DFT results

- K$_3$Y$_4$Te$_8$ [#166], (0001)-oriented surface: r2SCAN+rVV10 surface energy σ 0.2 J m-2
- Ca$_3$LaAsSe$_3$ [#217]: r2SCAN+rVV10 magnetic moment 0.0 μ_B/atom
- ZrSn$_2$ [#70], (311)-oriented surface: PET-MAD, on structures that it relaxed and DFT didn't (remark: on (311), nearest to Zr) MLIP activation barrier E$_a$ for H$_2$ dissociation from the gas phase at MLIP-optimized geometries 0.05 eV, MLIP activation barrier E$_a$ for dissociation of adsorbed H$_2$ at MLIP-optimized geometries 0.46 eV, E$_{TS}$ for H$_2$ dissociation (relaxed and evaluated with an ML potential) 0.05 eV
- Rb7Ce4GdS12 [P2/m], (131) surface: r2SCAN+rVV10 work function 3.6 eV
- BAs [#166]: r2SCAN+rVV10 volumetric mass density 5.17 g cm⁻³, decomposition energy (negative if stable) 67 meV/atom, cohesion energy 4.74 eV/atom; vs expt.: BAs (zincblende, F-43m): density = 5.22 g/cm³ (300 K)
- Pd$_7$Se$_4$ [#215]: DFT-HSE06 site magnetic moment (max.) 0.18 μB, magnetization 0.05 T
- CaBiZnVO$_6$ [#62]: DFT-r2SCAN decomposition energy (negative if stable) 31 meV/atom
- Be4TiN4 [P2/c]: DFT-HSE06 computed VBM–CBM gap 2.3 eV
- La$_2$Tm$_3$Ru$_2$ [#2], (310)-oriented surface: DFT-r2SCAN surface energy σ 1.0 J m-2
- LiPtZn2 [F-43m]: r2SCAN+rVV10 enthalpy of formation -0.4 eV/atom
- Sr2GeSiAs4 [C2/c]: DFT-r2SCAN magnetic moment 0.0 μ_B/atom
- MgZnO$_2$ [#26]: DFT-r2SCAN enthalpy of formation -2.3 eV/atom
- Li$_2$Al$_2$GeTe$_6$ [#122]: DD-RSH-CAM with spin-orbit coupling computed VBM–CBM gap 1.4 eV
- Lu$_2$Be$_2$SiO$_7$ [#113]: DFT-r2SCAN enthalpy of formation -3.4 eV/atom
- Sr$_2$BiNiO$_6$ [#14]: DFT-r2SCAN enthalpy of formation -1.9 eV/atom
- Mg$_{16}$ReSb$_7$N$_{24}$ [#6]: r2SCANh computed VBM–CBM gap 0.7 eV
- Pd$_2$Al [#139], (107)-oriented surface: DFT-r2SCAN surface energy σ 1.6 J m-2
- BeAl2SiN4 [I-42m]: DFT-HSE06 enthalpy of formation -1.4 eV/atom
- CaPbAlNbO$_6$ [#146], (01$\bar{1}$2)-oriented surface: DFT-r2SCAN surface energy σ 1.1 J m-2
- LiPt2Al [P4/mmm], (111) surface: RPBE DFT (RPBE) adsorption energy for O* 0.11 eV, DFT-RPBE CO adsorption energy -1.03 eV, O adsorption energy minus CO adsorption energy (RPBE) 1.14 eV
- Mn$_2$Pt$_2$Cu$_3$ [#12]: DFT-r2SCAN volumetric mass density 12.16 g cm⁻³, decomposition energy (negative if stable) 90 meV/atom, cohesion energy 4.56 eV/atom, DOS at E$_F$ 0.36 per eV per atom
- Th$_4$Ge$_3$Bi [#221]: r2SCAN+rVV10 magnetic moment 0.0 μ_B/atom
- Ru3Ir [P63/mmc]: DFT-r2SCAN cell volume per atom 14 A^3/atom
- BaScON [Pmmn]: r2SCAN+rVV10 computed minimum direct band gap 0.67 eV